Computed values

a-InGaZnO4 (cooling rate 270 K/ps), Ga atom (bonded to 5 O; 3.61 Å from the defect) at an O vacancy (charge +2; the missing O was bonded to 1 Ga and 2 Zn; nearest metals Zn at 2.2 Å, Zn at 2.4 Å, Ga at 2.5 Å, Ga at 2.7 Å and Ga at 2.7 Å) by r2SCAN meta-GGA (remark: such values missed their lab check; a learned potential made the glass; includes a lasting rearrangement of the glass) → ⁷¹Ga quadrupolar coupling constant C_Q 21.9 MHz, asymmetry ηQ of the quadrupole coupling tensor 0.43